1. Au8Ag3Al2 (space group Cmmm), Sn substituting for Al, 1 in 4: r2SCAN+SOC (remark: doubtful: it includes the strain energy of another functional's geometry) substitution energy 1.3 eV
2. CuC4N2H4Cl2 (space group No. 12), two-dimensional structure, 2 layers: HISS m_h* (harmonic average over directions) 1.057 m0, largest local spin magnetic moment μ_spin 0.723 Bohr magnetons
3. BaSr2Fe2O6 (101) (space group No. 139), 7.6 Å film: DFT (r2SCAN) (remark: not the ground state) largest local spin magnetic moment μ_spin 3.844 Bohr magnetons
4. MoCr4Pt (space group No. 216), point defect Mn_Cr, 1 in 16: BEEF-vdW substitution energy -0.2 eV
5. B2PSb (11-20) (space group No. 160), 5.2 Å film: DFT (r2SCAN) mean nearest-neighbour distance 1.987 angstrom, separation of the film's two opposite outermost atomic planes 4.131 angstrom, minimum nearest-neighbour distance 1.871 angstrom
6. BaCuTeO6 (space group No. 149): DFT (PBEsol) density of electronic states g(E) within roughly 0.2 eV on either side of the Fermi level 0.556 states/eV per atom, arithmetic mean of the Voigt and Reuss shear moduli 33.53 GPa, Hill-averaged Young's modulus 89.56 GPa, stiffness matrix element C11 166.7 GPa, stiffness matrix element C12 89.67 GPa, stiffness matrix element C13 55.29 GPa
7. V6IrGe (space group No. 200), neutral point defect Va_Ir, 32-atom cell: DFT-LDA density of electronic states g(E) within roughly 0.4 eV on either side of the Fermi level 1.151 states/eV per atom
8. Nb5Ir4Pd (space group P4/mmm): r2SCAN+SOC calculated energy band gap 0.0 eV
9. U2Ru2Sn (space group P4/mbm): mBEEF (remark: doubtful: it includes the strain energy of another functional's geometry) formation enthalpy -0.2 eV atom⁻¹
10. Li2RhGa (space group No. 216): DFT (PBEsol) 589 nm reflectivity 67.38 %, index of refraction at 589 nm 1.643, absorption index k at 589 nm 3.628, absorption index k at 193 nm 1.164
11. BaAg2Bi2 (space group No. 11): PET-OMat-S (machine-learned potential) arithmetic mean of the Voigt and Reuss shear moduli 14.24 GPa, Hill-averaged Young's modulus 38.35 GPa, Poisson's ratio ν_H in the Hill approximation 0.347, longitudinal sound velocity v_l (polycrystalline) 2.675 km/s, polycrystalline shear wave velocity 1.296 km/s, Debye characteristic temperature from elastic data 139.2 K
12. Ca2CdAsSb (space group No. 36): PET-MAD-S 1.6 (machine-learned potential) arithmetic mean of the Voigt and Reuss shear moduli 26.21 GPa, Hill-averaged Young's modulus 64.83 GPa, Poisson's ratio ν_H in the Hill approximation 0.237, longitudinal sound velocity v_l (polycrystalline) 4.040 km/s, polycrystalline shear wave velocity 2.373 km/s, Debye characteristic temperature from elastic data 258.6 K
13. YSc2In3N6 (space group No. 8), neutral point defect Vac_Sc (site 1 of 2), 24-atom cell, from the pure elements: DFT (r2SCAN) energy of formation 9.5 eV
14. K2Li4AsSb (space group No. 25), point defect Ge_Sb, 1 in 4: DFT (r2SCAN) net spin magnetic moment per cell 1 Bohr magnetons, largest local spin magnetic moment μ_spin 0.299 Bohr magnetons
15. ordered ZnS0.5Se0.5 (space group No. 31): PET-OMat-S (machine-learned potential) formation enthalpy -0.8 eV atom⁻¹
16. TaWAl6 (space group No. 65): DFT-LDA density of electronic states g(E) within roughly 0.4 eV on either side of the Fermi level 0.393 states/eV per atom